First-principles data

Calculations on F incorporated interstitially just under the mixed Ni–Si termination of NiSi(010) (axes b < a < c, the most weakly bound atom of an adsorbed layer of 5.2 F atoms/nm² (3 per cell), with the others left on the surface, most stable site 2.15 to 4.3 Å deep) with rev-vdW-DF2 yield a largest displacement of a host atom (in the cell, from all its F atoms together) of 1.06 Å and a strain energy of the host lattice (in the cell, from all its F atoms together) of 3.20 eV.
With RPBE on rescaled r2SCAN geometries, we obtain for an extra S atom in amorphous TiN (in one cell, at the highest saddle of the easiest endless path, with nearby atoms N 1.66, Ti 2.29, Ti 2.35, Ti 2.47, Ti 2.82 Å away, without zero-point energy) (remark: not checked against measurements; a site's energy may be too low, if the glass itself settled; a most stable site has a host atom moved to another place, and a lower one may have been missed; one hop may have a higher saddle; for H in metallic glasses such barriers are mostly above the measured ones; a learned potential made the glass) an activation energy of diffusion of 4.88 eV.
With RPBE, we obtain for diffusion of the substitutional Si–V_Al complex along the [1-10]-axis Σ3 (111) symmetric tilt grain boundary of RhAl (CsCl type) (remark: not checked against measurements) a segregation energy from the same defect in bulk RhAl (negative if bound) of -1.13 eV.
With HSE06 on r2SCAN geometries, we obtain for the O atom (of those within 4 Å) whose 1s level changes most at an O vacancy (charge 0) in amorphous mixed oxide of indium, gallium and zinc in the atomic proportions 10:1:1 (remark: such values missed their lab check; a learned potential made the glass; some sites may ionize in a larger cell; some sites aren't minima in HSE06; some sites include a lasting rearrangement of the glass) a size of the quadrupole coupling C_Q of ¹⁷O (mean over the 8 sites where it's bonded to 4 In) of 2.55 MHz.
Calculations on a vacant aluminum site neighboring hydrogen at an interstitial site (Va_Al–H_i) in theta-Al2O3 (charge +1, spin 3/2, on the Al site with 4 O at a mean 1.77 Å, about Cs symmetry, nucleus: O with 3 Al at 1.80 to 1.94 Å, 3.0 Å from the atom with the most spin, mean of 2 alike) with PBEsol on HSE06 geometries yield an isotropic ¹⁷O hyperfine coupling a of -7.08 MHz, an axial ¹⁷O hyperfine coupling b (A∥ = a + 2b) of -21.4 MHz, a quadrupole coupling eQVzz/h of ¹⁷O of -4.64 MHz and a net spin on the atom (in its Voronoi cell) of 0.405 electrons.
Calculations on a tellurium-for-arsenic substitution neighboring a vacant gallium site (TeAs–VGa) in GaAs (charge -1, spin 1/2, about Cs symmetry, nucleus: Ga with 4 As at 2.44 to 2.49 Å, 5.95 Å from the atom with the most spin, mean of 2 alike) with r2SCAN on HSE06 geometries (remark: sensitive to the k-mesh) yield a net spin on the atom (in its Voronoi cell) of 0.018 electrons.
With RPBE//r2SCAN+rVV10, we obtain for the reaction GeH3Cl(g) → GeH3* + Cl* (dissociative adsorption; GeH3 goes to the Si rest atom and Cl to the Si adatom) at an adatom and the nearest rest atom (bare Si and bare Si) on clean Si(111)-(2×2) with adatoms (1.54 nm² cell) (remark: not checked against measurements) an adsorption energy before reaction (negative if bound) of 0.09 eV and a reaction energy (from the separated reactants to the product) of -1.82 eV.
Calculations on a surface O atom (bonded to 3 Zn, and to Al of the adsorbate; 0.8 Å below the adsorbate-free surface's top heavy atom) beside the adsorbed product of the step AlMe2* → AlMe* + Me* (earlier: AlMe3 monomer dissociates at its bond to Me) on clean (10-10) surface of wurtzite ZnO (coverage 0.75 per nm²) with PBEsol ΔSCF on r2SCAN+rVV10 geometries (remark: its lab check passed, but had no case like this; the product may have lower forms) yield a core-level O 1s binding energy (from the vacuum level of the adsorbate-free surface, calibrated to one measured line) of 536.20 eV and a core-level O 1s binding-energy shift (relative to the substrate's own line) of 0.58 eV.